First-principles data

AgGaP2Se4S2 (C2)
functional: PET-OMat-S+D3(BJ) (machine-learned potential)
volume: 22.4 Å³ per atom

Cs2SrZn2Se3S (Cm, monoclinic)
functional: r2SCAN+rVV10
computed band gap: 2.31 eV

Li3AlGa2O6 (P-31m, trigonal)
functional: PBEsol
bulk modulus: 131 GPa

strontium scandate (Pnma, orthorhombic)
functional: HSE06
formation energy: -3.51 eV per atom

hexagonal-diamond germanium (P63/mmc, hexagonal), -1% uniaxial strain along [1-100]
functional: Tersoff (force field)
lowest optical phonon at the zone centre (negative if imaginary): 111.4 cm⁻¹

NbVO5 (Ama2), +3.6% biaxial strain in the (001) plane
functional: r2SCAN
static dielectric constant: 12.3

BaIrGe (P4/nmm)
functional: HSE06
formation energy: -0.70 eV per atom

alpha-cristobalite germania (P41212, tetragonal)
functional: HSE06
formation energy: -1.68 eV per atom
expt.: GeO2 (phase not stated): formation enthalpy -551 kJ/mol (298 K)